MgO (Fm-3m), recoiling O atom, bonded to 6 Mg, 184-atom cell at 0 K, kicked along [0.59 -0.85 -1], 46° from pointing at a bonded neighbour, on a line that passes 0.8 Å from the Mg atom 3.5 Å ahead, one trajectory after a recoil of 35.7 eV | r2SCAN molecular dynamics | number of magnesium vacancies remaining: 0.00 | number of oxygen vacancies remaining: 1 | residual misplaced atom count (interstitial, shifted or anti-site): 2 | number of same-species replacements: 1 | final displacement of the primary knock-on atom: 2.9 Å